## MoAs (P-6m2), -1% uniaxial strain along [0001]
SevenNet-0 (machine-learned potential) results
total energy per atom referenced to zero strain: 0.826 meV per atom
uniaxial tensile stress (negative in compression): -1.635 GPa

## NiAs-type MgTe (No. 194), -1.5% biaxial strain in the (11-20) plane
PBEsol results
total energy per atom referenced to zero strain: 3.315 meV per atom
mean in-plane stress σ∥ (positive = tensile): -1.386 GPa

## Al4Ga4Se7Te (No. 156), -1% uniaxial strain along [11-20]
PET-MAD-S 1.6+D3(BJ) (machine-learned potential) results
total energy per atom referenced to zero strain: 0.710 meV per atom
uniaxial tensile stress (negative in compression): -0.907 GPa

## Cs2I4Se (No. 139), -1.2% biaxial strain in the (001) plane
PBEsol results
total energy per atom referenced to zero strain: 0.594 meV per atom
mean in-plane stress σ∥ (positive = tensile): -0.167 GPa

## Cu4K4S3Se (No. 44), -1.2% biaxial strain in the (010) plane
PBEsol results
total energy per atom referenced to zero strain: 3.177 meV per atom
mean in-plane stress σ∥ (positive = tensile): -2.018 GPa

## LuNaS2 (No. 166), +1.5% biaxial strain in the (0001) plane
OFR2 results
total energy per atom referenced to zero strain: 3.898 meV per atom
mean in-plane stress σ∥ (positive = tensile): 1.879 GPa

## HfPt2Se5Te (No. 156), -1.6% biaxial strain in the (0001) plane
r2SCAN+D3(BJ) results
total energy per atom referenced to zero strain: 5.657 meV per atom
mean in-plane stress σ∥ (positive = tensile): -2.454 GPa

## Mg5Se2Te3 (No. 119), -1.6% uniaxial strain along [001]
PBEsol results
total energy per atom referenced to zero strain: 0.399 meV per atom
uniaxial tensile stress (negative in compression): -0.256 GPa

## F6In2Zr (No. 164), -3.6% biaxial strain in the (0001) plane, other dimensions held
rVV10 results
total energy per atom referenced to zero strain: 9.744 meV per atom
mean in-plane stress σ∥ (positive = tensile): -2.801 GPa

## AgHg2GaTe4 (I-42m), -1.2% biaxial strain in the (001) plane
BEEF-vdW results
total energy per atom referenced to zero strain: 1.059 meV per atom
mean in-plane stress σ∥ (positive = tensile): -0.396 GPa

## wurtzite CdSe, +2% biaxial strain in the (10-10) plane, other dimensions held
mBEEF results
total energy per atom referenced to zero strain: 5.827 meV per atom
mean in-plane stress σ∥ (positive = tensile): 1.972 GPa

## 21R-CSi, +1.2% uniaxial strain along [1-100]
PBEsol results
total energy per atom referenced to zero strain: 2.124 meV per atom
uniaxial tensile stress (negative in compression): 5.476 GPa